Task: estimate the DD-r2SCAN result for a pair made of O in an interstitial position and O in an interstitial position in Si-I (ground-state structure at each charge state q).
Answer: lowest eigenvalue of the elastic dipole tensor in charge state 0 (positive for lattice expansion) 4.6 eV, second-largest principal component of the elastic dipole tensor for charge state 0 (positive if the defect expands the lattice) 12.1 eV and largest principal value of the elastic dipole tensor in charge state 0 (positive for lattice expansion) 19.9 eV

Task: estimate the DFT-HSE06 result for a pair made of a B dopant on a La site and a vacant La site in hexagonal La₂O₃ (ground-state configuration along the migration path) (remark: a rival form or path lies close; not checked against measurements).
Answer: lowest principal value of the defect elastic dipole, q = -3, Fermi energy at the valence-band maximum (expansion positive) 3.0 eV, elastic dipole P_mid (intermediate eigenvalue, positive for outward expansion of the crystal), charge -3, E_F = VBM 12.8 eV and largest principal value of the elastic dipole tensor in charge state -3 with the Fermi level at the VBM (positive for lattice expansion) 18.7 eV

Q: What does DFT-r2SCAN give for a pair made of an O dopant on a N site and a vacant N site in wurtzite AlN in P6₃mc (ground-state structure at each charge state q) (remark: the pair may not be bound; not checked against measurements)?
A: The lowest principal value of the defect elastic dipole, q = +2, Fermi energy at the valence-band maximum (expansion positive) is -7.4 eV, the elastic dipole P_mid (intermediate eigenvalue, positive for outward expansion of the crystal), charge +2, E_F = VBM is -6.0 eV and the largest principal value of the elastic dipole tensor in charge state +2 with the Fermi level at the VBM (positive for lattice expansion) is 9.8 eV.

Q: What does DD-r2SCAN give for a pair made of H in an interstitial position and O in an interstitial position in 4H-SiC (ground-state structure at each charge state q) (remark: not checked against measurements)?
A: The lowest principal value of the defect elastic dipole, q = -1, Fermi energy at the valence-band maximum (expansion positive) is 9.1 eV, the elastic dipole P_mid (intermediate eigenvalue, positive for outward expansion of the crystal), charge -1, E_F = VBM is 13.6 eV and the largest principal value of the elastic dipole tensor in charge state -1 with the Fermi level at the VBM (positive for lattice expansion) is 32.8 eV.

Q: What does DD-r2SCAN give for a pair made of a Cl dopant on an O site and a Li dopant on a Ga site in monoclinic Ga₂O₃ (ground-state structure at each charge state q) (remark: not checked against measurements)?
A: The lowest principal value of the defect elastic dipole, q = -1, Fermi energy at the valence-band maximum (expansion positive) is 8.0 eV, the elastic dipole P_mid (intermediate eigenvalue, positive for outward expansion of the crystal), charge -1, E_F = VBM is 10.7 eV and the largest principal value of the elastic dipole tensor in charge state -1 with the Fermi level at the VBM (positive for lattice expansion) is 10.9 eV.

Task: estimate the DFT-r2SCAN result for interstitial S in zinc-blende SiGe in F-43m (an ordered alloy, in the lowest form on its migration path) (remark: a rival form or path lies close; not checked against measurements).
Answer: lowest eigenvalue of the elastic dipole tensor in charge state 0 (positive for lattice expansion) 3.7 eV, second-largest principal component of the elastic dipole tensor for charge state 0 (positive if the defect expands the lattice) 6.0 eV and largest principal value of the elastic dipole tensor in charge state 0 (positive for lattice expansion) 24.8 eV

Q: What does DD-r2SCAN give for a pair made of a F dopant on an O site and a Si dopant on an In site in bixbyite In₂O₃ in Ia-3 (ground-state structure at each charge state q) (remark: not checked against measurements)?
A: The lowest principal value of the defect elastic dipole, q = +2, Fermi energy at the valence-band maximum (expansion positive) is -11.1 eV, the elastic dipole P_mid (intermediate eigenvalue, positive for outward expansion of the crystal), charge +2, E_F = VBM is -7.6 eV and the largest principal value of the elastic dipole tensor in charge state +2 with the Fermi level at the VBM (positive for lattice expansion) is -3.8 eV.

Task: estimate the DFT-r2SCAN result for N on O's site in rutile SnO2 in P42/mnm (in its lowest form at each charge) (remark: not checked against measurements).
Answer: lowest principal value of the defect elastic dipole, q = -1, Fermi energy at the valence-band maximum (expansion positive) 3.1 eV, elastic dipole P_mid (intermediate eigenvalue, positive for outward expansion of the crystal), charge -1, E_F = VBM 5.0 eV and largest principal value of the elastic dipole tensor in charge state -1 with the Fermi level at the VBM (positive for lattice expansion) 5.9 eV

Task: estimate the DFT-r2SCAN result for a pair made of a substitutional Nb dopant and a lattice vacancy in fcc Ir (ground-state configuration along the migration path) (remark: a rival form or path lies close; the same calculation in PBEsol missed its lab check).
Answer: lowest principal value of the force dipole tensor (positive when it dilates the crystal) -8.8 eV, median of the three elastic dipole tensor eigenvalues (positive when the crystal tends to expand) -4.8 eV and elastic dipole tensor, max. principal value (> 0 for expansion) -4.2 eV

Q: What does DD-r2SCAN give for Li on Zn's site next to a vacancy of O in wurtzite ZnO in P63mc (in its lowest form at each charge) (remark: not checked against measurements)?
A: The lowest principal value of the defect elastic dipole, q = +1, Fermi energy at the valence-band maximum (expansion positive) is 6.0 eV, the elastic dipole P_mid (intermediate eigenvalue, positive for outward expansion of the crystal), charge +1, E_F = VBM is 8.1 eV and the largest principal value of the elastic dipole tensor in charge state +1 with the Fermi level at the VBM (positive for lattice expansion) is 9.1 eV.

Task: estimate the DD-r2SCAN result for H in an interstitial position in o-HfO₂ in Pca2₁ (ground-state structure at each charge state q) (remark: not checked against measurements).
Answer: lowest principal value of the defect elastic dipole, q = -1, Fermi energy at the valence-band maximum (expansion positive) -1.0 eV, elastic dipole P_mid (intermediate eigenvalue, positive for outward expansion of the crystal), charge -1, E_F = VBM 6.7 eV and largest principal value of the elastic dipole tensor in charge state -1 with the Fermi level at the VBM (positive for lattice expansion) 9.6 eV

Task: estimate the DFT-r2SCAN result for a S dopant on a Si site in B20 CoSi in P2₁3 (remark: not checked against measurements).
Answer: lowest principal value of the force dipole tensor (positive when it dilates the crystal) -0.6 eV, median of the three elastic dipole tensor eigenvalues (positive when the crystal tends to expand) 2.4 eV and elastic dipole tensor, max. principal value (> 0 for expansion) 2.4 eV

Q: What does DD-r2SCAN give for a vacancy of O next to a vacancy of Si in HfSiO4 in I41/amd (in its lowest form at each charge) (remark: not checked against measurements)?
A: The lowest principal value of the defect elastic dipole, q = -2, Fermi energy at the valence-band maximum (expansion positive) is 4.1 eV, the elastic dipole P_mid (intermediate eigenvalue, positive for outward expansion of the crystal), charge -2, E_F = VBM is 6.3 eV and the largest principal value of the elastic dipole tensor in charge state -2 with the Fermi level at the VBM (positive for lattice expansion) is 16.4 eV.

Task: estimate the DFT-PBEsol result for an As dopant on a Si site in C54 TiSi₂ (remark: not checked against measurements).
Answer: lowest principal value of the force dipole tensor (positive when it dilates the crystal) 0.8 eV, median of the three elastic dipole tensor eigenvalues (positive when the crystal tends to expand) 2.0 eV and elastic dipole tensor, max. principal value (> 0 for expansion) 2.4 eV

Q: What does DFT-r2SCAN give for a pair made of a Si dopant on an Al site and a vacant O site in alpha-Al₂O₃ (ground-state structure at each charge state q) (remark: not checked against measurements)?
A: The lowest principal value of the defect elastic dipole, q = +1, Fermi energy at the valence-band maximum (expansion positive) is -9.3 eV, the elastic dipole P_mid (intermediate eigenvalue, positive for outward expansion of the crystal), charge +1, E_F = VBM is -5.8 eV and the largest principal value of the elastic dipole tensor in charge state +1 with the Fermi level at the VBM (positive for lattice expansion) is 1.6 eV.

Task: estimate the DFT-HSE06 result for a pair made of a N dopant on an O site and a vacant In site in InGaZnO₄ in P2/m (cation-ordered cell, minimum-energy defect configuration for every charge state) (remark: the supercell may bias an open shell's anisotropy; not checked against measurements).
Answer: lowest eigenvalue of the elastic dipole tensor in charge state 0 (positive for lattice expansion) 0.6 eV, second-largest principal component of the elastic dipole tensor for charge state 0 (positive if the defect expands the lattice) 6.7 eV and largest principal value of the elastic dipole tensor in charge state 0 (positive for lattice expansion) 16.0 eV

Task: estimate the DFT-HSE06 result for a W dopant on a Zr site in monoclinic ZrO₂ in P2₁/c (ground-state structure at each charge state q) (remark: the supercell may bias an open shell's anisotropy; not checked against measurements).
Answer: lowest principal value of the defect elastic dipole, q = +1, Fermi energy at the valence-band maximum (expansion positive) -10.4 eV, elastic dipole P_mid (intermediate eigenvalue, positive for outward expansion of the crystal), charge +1, E_F = VBM -5.8 eV and largest principal value of the elastic dipole tensor in charge state +1 with the Fermi level at the VBM (positive for lattice expansion) -2.9 eV

Task: estimate the DFT-HSE06 result for Ni in an interstitial position in C in Fd-3m (ground-state configuration along the migration path) (remark: the same calculation in r2SCAN missed its lab check).
Answer: lowest eigenvalue of the elastic dipole tensor in charge state 0 (positive for lattice expansion) 25.6 eV, second-largest principal component of the elastic dipole tensor for charge state 0 (positive if the defect expands the lattice) 55.0 eV and largest principal value of the elastic dipole tensor in charge state 0 (positive for lattice expansion) 55.0 eV

Task: estimate the DFT-PBEsol result for a Li dopant on an Al site in L12 Al₃Sc in Pm-3m (remark: not checked against measurements).
Answer: lowest principal value of the force dipole tensor (positive when it dilates the crystal) 0.7 eV, median of the three elastic dipole tensor eigenvalues (positive when the crystal tends to expand) 0.7 eV and elastic dipole tensor, max. principal value (> 0 for expansion) 1.2 eV

Task: estimate the DD-r2SCAN result for a pair made of antisite O on the N sublattice and antisite O on the N sublattice in sinoite (Si₂N₂O) (ground-state structure at each charge state q) (remark: not checked against measurements).
Answer: lowest principal value of the defect elastic dipole, q = -2, Fermi energy at the valence-band maximum (expansion positive) 1.3 eV, elastic dipole P_mid (intermediate eigenvalue, positive for outward expansion of the crystal), charge -2, E_F = VBM 9.9 eV and largest principal value of the elastic dipole tensor in charge state -2 with the Fermi level at the VBM (positive for lattice expansion) 17.0 eV

Q: What does DFT-HSE06 give for a Mn dopant on a Si site in beta-Si₃N₄ (ground-state structure at each charge state q) (remark: the supercell may bias an open shell's anisotropy; not checked against measurements)?
A: The lowest principal value of the defect elastic dipole, q = -2, Fermi energy at the valence-band maximum (expansion positive) is 13.9 eV, the elastic dipole P_mid (intermediate eigenvalue, positive for outward expansion of the crystal), charge -2, E_F = VBM is 20.8 eV and the largest principal value of the elastic dipole tensor in charge state -2 with the Fermi level at the VBM (positive for lattice expansion) is 22.3 eV.

Task: estimate the DD-r2SCAN result for a Pt dopant on a Hf site in ordered Hf₀.₅Zr₀.₅O₂ in Pc (ordered alloy, lowest-energy configuration for each charge state) (remark: not checked against measurements).
Answer: lowest eigenvalue of the elastic dipole tensor in charge state 0 (positive for lattice expansion) -3.7 eV, second-largest principal component of the elastic dipole tensor for charge state 0 (positive if the defect expands the lattice) 1.4 eV and largest principal value of the elastic dipole tensor in charge state 0 (positive for lattice expansion) 8.7 eV

Task: estimate the DFT-PBEsol result for F in an interstitial position in wurtzite GaN (ground-state configuration along the migration path) (remark: a rival form or path lies close; not checked against measurements).
Answer: lowest principal value of the defect elastic dipole, q = -1, Fermi energy at the valence-band maximum (expansion positive) 8.7 eV, elastic dipole P_mid (intermediate eigenvalue, positive for outward expansion of the crystal), charge -1, E_F = VBM 8.7 eV and largest principal value of the elastic dipole tensor in charge state -1 with the Fermi level at the VBM (positive for lattice expansion) 11.7 eV

Task: estimate the DD-r2SCAN result for a pair made of a Si dopant on an In site and a vacant Ga site in CuAu-type In₀.₅Ga₀.₅As (ordered alloy, lowest-energy configuration for each charge state) (remark: not checked against measurements).
Answer: lowest eigenvalue of the elastic dipole tensor in charge state 0 (positive for lattice expansion) -14.8 eV, second-largest principal component of the elastic dipole tensor for charge state 0 (positive if the defect expands the lattice) -11.6 eV and largest principal value of the elastic dipole tensor in charge state 0 (positive for lattice expansion) -5.6 eV